PBEsol on r²SCAN geometries run on antimony(III) telluride, antimony recoil atom, tetradymite structure, primary knock-on atom coordinated by 6 Te, 140-atom simulation cell at 0 K with the r2SCAN+rVV10 lattice, Miller-Bravais recoil direction [-1 0.39 0.61 0.14], 19° from the nearest bond direction, straight-line path passing 1.0 Å from the Te atom 2.8 Å ahead, single 20.6 eV recoil event (remark: not checked against measurements) finished: potential energy over the perfect crystal's (at the trajectory's highest frame) = 13.04 eV